DFT results

When Mg6VFeO8 (P4/mmm, #123) is calculated with rMS-RPBEl, the maximum spin magnetic moment on a single atom is 3.492 μB.
When a (110)-oriented Pt2Ni3Al5 surface (P2/m, #10) (8.2-Å-thick slab) is calculated with DFT (PBEsol), the surface energy per unit area is 2.03 J/m².
When monoclinic HfO2 (P21/c) is calculated with HSE12s, the theoretical largest eigenvalue gap in the neighborhood of the Fermi level is 6.040 eV and the theoretical HOMO-LUMO gap is 6.040 eV. When it is measured, the band gap is 6.0 eV (monoclinic, approximate).
When In2F3 (C2/m) is calculated with r2SCAN meta-GGA, the volume is 18.0 Å3/atom.
We ran HSE06 hybrid DFT on a La_Sr center in SrMgNiGa (R3m, #160) (1/8 substitution) and found that its substitutional energy is -0.27 eV.
We ran N12 on Ga substituting for Pt in CaPtF6 (R-3) (1 in 4) (remark: doubtful) and found that its net spin magnetization integrated over the cell is 0.005 μB and its maximum spin magnetic moment on a single atom is 0.010 μB.
When a (100)-oriented MgVGe surface (P4/nmm, #129) (5.7-Å-thick slab) is calculated with MACE-MPA-0 (machine-learned potential), the surface energy per unit area is 1.35 J/m².
We ran DFT (PBEsol) on Tl2HgSe2 (Pbam, #55) (remark: without LO-TO splitting) and found that its highest phonon wavenumber at q = 0 (without LO–TO splitting) is 237 cm⁻¹.
We ran HSE12s on the (100) surface of MnFe2Pt (I4/mmm) (3.6 Å film) (remark: not the ground state; doubtful: it includes the strain energy of another functional's geometry) and found that its surface energy per unit area is 1.27 J/m².
We ran r2SCAN meta-GGA on a (110)-oriented Y5P4S surface (I4/m, #87) (12.5-Å-thick slab) and found that its average nearest-neighbor distance is 2.713 Å, its slab thickness between the outermost nuclei is 11.46 Å and its shortest interatomic distance d_min is 2.611 Å.
We ran HSE06 hybrid DFT on the (010) surface of K2AuAgO4 (Amm2) (6.4 Å film) and found that its theoretical lowest direct band-gap energy E_dir is 2.052 eV.
We ran DFT (PBEsol) on a film with its surfaces parallel to the (110) planes of ScRu2Bi (thickness of about 9 Å, with substitution of the outermost Ru by Fe) and found that its average nearest-neighbor distance is 2.550 Å, its distance between the outermost atomic planes is 8.701 Å and its distance from a substituted site to the nearest host atom in the film is 2.572 Å.